Computed values

| crystal | system | method | remark | energy referenced to the wurtzite polymorph [meV per formula unit] |
|---|---|---|---|---|
| rock salt AlN with Zn on 8.33% of the cation sites and Sn on 8.33% of the cation sites | stress-free, one quasi-random Al40Zn4Sn4N48 cell | LDA | the same calculation in r2SCAN+rVV10 missed its lab check | 296.7 |
| magnesium-doped ZnS, hexagonal BN-like polymorph with planarity enforced, 41.7% cation-site doping | zero pressure, one Zn28Mg20S48 SQS | r2SCAN+rVV10 | not checked against measurements | 228.7 |
| AlN in the flat-layer P6_3/mmc-type hexagonal structure (planarity imposed), with Zn on 25% and Mo on 8.33% of cation sites | zero pressure, one Al32Zn12Mo4N48 SQS | PBEsol | not checked against measurements; an electronic state is unsure; a structure has almost no gap, so the k-mesh may be too coarse; a structure wasn't relaxed in its final electronic state | 168.7 |
| ZnO in the flat-layer P6_3/mmc-type hexagonal structure (planarity imposed), with Li on 8.33% and B on 8.33% of cation sites | zero pressure, one Zn40Li4B4O48 SQS | PBEsol | not checked against measurements | 166.7 |
| NaCl-type AlN with 8.33% In and 8.33% Lu substitution on the cation sublattice | zero pressure, one Al40In4Lu4N48 SQS | PBEsol | the same calculation in r2SCAN+rVV10 missed its lab check | 295.8 |
| GaN in the flat-layer P6_3/mmc-type hexagonal structure (planarity imposed), with Sr on 12.5% and Ge on 12.5% of cation sites | zero pressure, one Ga36Sr6Ge6N48 SQS | PBEsol | not checked against measurements | 401.2 |
| phosphorus-substituted Al0.67Sc0.33N in the layered hexagonal structure held planar, with 4.17% of anion sites occupied by P | zero pressure, one Al32Sc16P2N46 SQS | HSE06 on r2SCAN+rVV10 geometries | not checked against measurements | 149.2 |
| rock salt Zn0.67Mg0.33O with S on 2.08% of the anion sites | zero pressure, one Zn32Mg16O47S SQS | LDA | the same calculation in r2SCAN+rVV10 missed its lab check | 73.2 |
| NaCl-type AlN with 8.33% Li and 16.7% Si substitution on the cation sublattice | zero pressure, one Al36Si8Li4N48 SQS | HSE06 on r2SCAN+rVV10 geometries | the same calculation in r2SCAN+rVV10 missed its lab check | 337.3 |
| GaN in the flat-layer P6_3/mmc-type hexagonal structure (planarity imposed), with Sr on 4.17% and Hf on 4.17% of cation sites | zero pressure, one Ga44Sr2Hf2N48 SQS | r2SCAN+rVV10 | not checked against measurements | 430.0 |
| B1-phase GaN with Cr occupying 4.17% of cation sites | zero pressure, one Ga46Cr2N48 SQS | r2SCAN | the same calculation in r2SCAN+rVV10 missed its lab check | 838.5 |
| rock salt AlN with Mg on 16.7% of the cation sites and Sn on 16.7% of the cation sites | stress-free, one quasi-random Al32Mg8Sn8N48 cell | LDA | the same calculation in r2SCAN+rVV10 missed its lab check | 204.8 |